Computed values

r2SCAN+rVV10 run on As2SeS2 (P21/c), (110) surface plane, outermost layer a half-occupied layer of S, subsurface As, a half-occupied layer of S, As, S, As, a half-occupied layer of S and Se, from the bulk band edges finished: ionisation energy = 5.72 eV
r²SCAN run on HfRhCuSn (F-43m), (110) surface plane, outermost layer HfRhCuSn, subsurface HfRhCuSn finished: WF = 4.35 eV
HSE run on Ca2BiVO6 (Cmc21), oxygen vacancy (Vac_O), site 8b, x/a = 0.15, y/b = 0.5, z/c = 0.75 (remark: further charges may be stable) finished: E(+2/0) - E_VBM = 2.32 eV, E_CBM - E(+2/0) = 1.88 eV
r²SCAN run on Cu2InO4 (I41/a), (211) surface plane, outermost layer O, subsurface O and InO, from the bulk band edges finished: ionisation energy = 5.72 eV
HSE run on BaSr(O2)2 (C2/m), (010) surface, ending in BaSr(O2)2 over BaSr(O2)2, from the bulk band edges finished: ionisation energy = 4.54 eV
r2SCAN+rVV10 run on Eu4OBr6 (P63mc), (10-10) surface plane, outermost layer Br, subsurface 2 Br finished: bulk CBM minus lowest unoccupied surface-state energy = 0.12 eV, direction-averaged surface stress (tensile positive) = 0.3 N/m
HSE run on hafnon (HfSiO4), vacancy–titanium complex (VSi–TiHf) (remark: Ti_Hf–v_Si(-4) may not be converged; Ti_Hf–v_Si can rearrange into a lower defect) finished: spin magnetic moment in the -4 charge state = 0 μ_B
r2SCAN+rVV10 with HSE06 band edges run on altaite (PbTe), lead vacancy (VPb) (remark: further charges may be stable) finished: E(+2/-2) - E_VBM = 0.08 eV, E_CBM - E(+2/-2) = 1.07 eV
r2SCAN with HSE06 band edges run on ZnSiAsP (I212121), Al on Si's site finished: E(0/-1) - E_VBM = 0.04 eV, E_CBM - E(0/-1) = 1.78 eV
HSE run on Ba3CdTa2O9 (P-3m1), W on Ta's site finished: E(+1/0) - E_VBM = 3.74 eV, E_CBM - E(+1/0) = 1.35 eV, E(0/-1) - E_VBM = 4.20 eV, E_CBM - E(0/-1) = 0.89 eV, E(-1/-2) - E_VBM = 4.59 eV, E_CBM - E(-1/-2) = 0.51 eV
r2SCAN with HSE06 band edges run on YSc3O6 (P21/m), zirconium dopant on a scandium site (ZrSc), Wyckoff 2e, x = 0.68, y = 0.25, z = 0.01 finished: E(+1/0) - E_VBM = 4.23 eV, E_CBM - E(+1/0) = 0.04 eV
r²SCAN run on Y6RuO12 (R-3), (10-11) surface plane, outermost layer O, subsurface YO finished: direction-averaged surface stress (tensile positive) = -0.8 N/m
HSE run on m-ZrO2, silicon–nitrogen complex (SiZr–NO) (remark: the host may rearrange around N_O–Si_Zr(+7); N_O–Si_Zr(+7) may not be converged) finished: spin magnetic moment in the +7 charge state = 0 μ_B
r2SCAN+rVV10 with HSE06 band edges run on InSbS3 (Pnma), indium vacancy (VIn), under the most favorable growth conditions for the defect (remark: further charges may be stable) finished: formation energy (E_F = E_g/2) = 1.50 eV
r²SCAN run on TaN (P-62m), dilute Sn solute (remark: it replaces Ta) finished: ΔH_soln (at solute saturation) = 2.81 eV, change in volume on solute incorporation = 3.8 Å³ per solute atom
r2SCAN+U run on BaSm2CoO5 (Immm), (013) surface plane, outermost layer CoO, subsurface O and, on the other side, outermost layer O, subsurface O and Sm finished: mean surface excess energy per unit area = 0.97 J m⁻², mean direction-averaged surface stress (tensile positive) = 2.3 N/m